Calculated properties

shorted capacitor of tetragonal (P42/nmc) Hf0.5Zr0.5O2 (100) between O-ended RuO2(100) electrodes, 8 cation planes thick, ordered alloy, clamped to the polar phase's lattice, pseudocubic indices, fourfold axis in the plane along the polar phase's long axis, rutile RuO2 strained to fit the film, abrupt single-domain model
functional: RPBE on r²SCAN+rVV10 geometries
remark: not checked against measurements; an electrode reconstructed
out-of-plane electric field strength in the film: 0.2 MV/cm

wurtzite AlN in P63mc, O on N's site next to Si on Al's site, charge -1, spin 1/2, about Cs symmetry, nucleus: Al with 1 O at 1.82 Å and 3 N at 1.90 to 1.98 Å, 2.87 Å from the atom with the most spin, mean of 2 alike
functional: r²SCAN on HSE06 geometries
remark: the isotropic part lacks core polarization
²⁷Al Fermi contact coupling A$_{iso}$: 83.7 MHz
²⁷Al anisotropic hyperfine constant b (A∥ = a + 2b): 10.9 MHz

cleavage of the Si–O bond in Si(OH)$_2$F-OH by aqueous H$_2$F$_3$⁻, 3 further explicit waters, etchant at 1 mol/L, associative path
functional: LC-ωPBE-D3(BJ)/SMD//B3LYP-D4
remark: this method missed its lab check; the change with temperature is unreliable
log10 of the pseudo-first-order Eyring rate constant per bond in s⁻¹ at 80 °C and 1 mol/L etchant: 5.5

CuAu-I ordered GaInAs$_2$, $\mathrm{S_{As}}$-$\mathrm{V_{As}}$ pair, In and Ga in alternate (001) planes (the real alloy is mostly random), charge 0, atom: As with 2 Ga at 2.43 to 2.47 Å and 2 In at 2.62 to 2.63 Å, 4.1 Å from the defect
functional: r²SCAN
ground-state q$_{Bader}$(As): -0.70 e
change in As Bader charge relative to the perfect crystal: -0.01 e

LiF(100), ligand transfer F* + Al(C2H5)3 → C2H5* + AlF(C2H5)2, which hands C2H5 to a top Li atom (originally bonded to 5 F), 1.18 nm² cell
functional: r²SCAN+rVV10
remark: the saddle covers only part of the step
zero-point correction to the activation barrier from the adsorbed state: -0.04 eV
ZPE(TS) − ZPE(separated reactants): -0.04 eV

rearranged form of fluorinated monoclinic HfO2(-111), with F, then modified (O replaced by 2 F: 1.5 per nm²), recoil ejection of HfF5 from the surface, kick along the outward normal to the group HfF5 as a whole with ligands that it shared with its neighbours, which has 2 Hf-O, 1 Hf-F and 5 F-Hf bonds to the surface and whose Hf lies 3.77 Å below the highest atom, 1.31 nm² cell at 0 K, one trajectory after a recoil of 13.84 eV, the departing fragment being the kicked atoms with any ligands that hung on them, less any that have broken away
functional: r²SCAN molecular dynamics
remark: may be off, as the trajectory didn't conserve energy well
M$_{frag}$ (atomic spheres) at 166.11 fs: 0.00 Bohr magnetons
M$_{frag}$ (atomic spheres) at 195.79 fs: 0.00 Bohr magnetons
M$_{frag}$ (atomic spheres) at 231.21 fs: 0.00 Bohr magnetons
M$_{frag}$ (atomic spheres) at 278.42 fs: 0.00 Bohr magnetons
M$_{frag}$ (atomic spheres) at 327.51 fs: 0.00 Bohr magnetons

excess nitrogen atom in a-Ta$_{50}$N$_{32}$O$_{18}$, in one cell, at the most stable site, with nearby atoms Ta 1.98, Ta 2.01, Ta 2.10, Ta 2.16 Å away, without zero-point energy
functional: r²SCAN
remark: not checked against measurements; a site's energy may be too low, if the glass itself settled; a most stable site has a host atom moved to another place, and a lower one may have been missed; a learned potential made the glass
energy change per atom on dissolving from N$_2$ gas into the most stable site: -2.32 eV

amorphous phase of InGaZnO$_4$ (270 K/ps quench), O atom (neighbours Zn at 2.01 Å (which has 4 O), Zn at 2.03 Å (4 O), Zn at 2.03 Å (4 O), In at 2.06 Å (5 O)), defect-free, quenched sample 5, 1 eV broadening, energy scale calibrated to ZnO's measured peak
functional: r²SCAN with a full core hole
remark: not checked against measurements; a learned potential made the glass
cross section at the 1st of 4 maxima in the O K-edge NEXAFS spectrum: 0.92 Mb
absolute height of the 2nd of 4 peaks in the oxygen K-edge absorption spectrum: 0.88 Mb
oxygen K-edge X-ray absorption cross section at peak 3 of 4: 0.85 Mb
photoabsorption cross-section σ at O K-edge peak 4 of 4: 0.39 Mb

the product complex of the gas-phase abstraction RuH2(PF3)4 + OH → RuH(PF3)4 + H2O, doublet
functional: r²SCAN-D4//ωB97X-D3(BJ)
remark: not checked against measurements
relative enthalpy at 298 K (vs. separated reactants): -183.3 kJ/mol

one C atom on a free-standing trigonal prismatic (1H) WSe$_2$ monolayer with one top-plane Se atom removed
functional: r²SCAN+rVV10
remark: bonds of the sheet break open; only between two bound sites, not for getting free
zero-point correction to the barrier to pass through the sheet from where it lands (from above): -0.02 eV

free-standing ($\bar{1}$11) slab of monoclinic (P21/c) Hf$_{0.5}$Zr$_{0.5}$O$_2$ with 5 cation layers, Hf and Zr in alternate planes, at -3% biaxial strain, bare
functional: r²SCAN+rVV10
remark: not checked against measurements
magnitude of the vacuum potential step across the slab: 0.12 eV

a-GaZnO (Ga:Zn = 5:1), O atom (bonded to 3 Ga; 3.32 Å from the defect) at an O vacancy (charge 0; the missing O was bonded to 2 Ga and 1 Zn; nearest metals Zn at 1.6 Å, Ga at 1.7 Å, Ga at 1.7 Å, Ga at 3.2 Å and Ga at 3.7 Å)
functional: HSE06 on r²SCAN geometries
remark: such values missed their lab check; a learned potential made the glass
¹⁷O NMR quadrupolar coupling parameter C_Q: 5.00 MHz